Computed values

At the r²SCAN level, KLaSn₂O₆ in Amm2, #38 (+2% biaxial strain in the (010) plane) shows a conduction-band effective mass of 0.20 m0.
According to PBEsol, NbNiCo₂ in P4/mmm, #123 (on the lattice of NbRhCo2) has an ωp ∥ c of 3.323 eV, a mean ρ0 × λ over crystal directions of 14.72 10⁻¹⁶ Ω m², a resistivity–mean free path product in the basal plane of 13.48 10⁻¹⁶ Ω m² and an out-of-plane (c-axis) ρλ product of 18.02 10⁻¹⁶ Ω m².
According to PBE, ordered Ge₀.₅Si₂.₅N₄ in I-4, #82 has a theoretical VBM–CBM gap of 3.55 eV.
At the LDA level, a 2D sheet of MoReS₄ shows a N(E) within ~0.2 eV of EF of 0.478 states/eV per atom.